1. rhombohedral InGaY2N4 (space group R3m, #160): MS0 calculated direct band gap 0.912 eV
2. monoclinic Ca3Pb6BiSb2 (space group C2/m, #12): DFT-r2SCAN DOS within ~0.4 eV of E_F 0.485 states/eV per atom, Hill shear modulus 13.19 GPa, aggregate Young's modulus Y (VRH) 35.87 GPa, Poisson's ratio ν_H in the Hill approximation 0.360, longitudinal acoustic velocity (polycrystalline average) 2.674 km/s, polycrystalline transverse sound velocity 1.249 km/s
3. tetragonal Cu2InAlSe4 (space group I-4, #82): vdW-DF3-opt2 formation energy per atom -0.50 eV per atom
4. rhombohedral Sr2CuZn (space group R3m, #160): optPBE-vdW DOS within ~0.2 eV of E_F 0.680 states/eV per atom, average band velocity magnitude at E_F 4.922 10⁵ m/s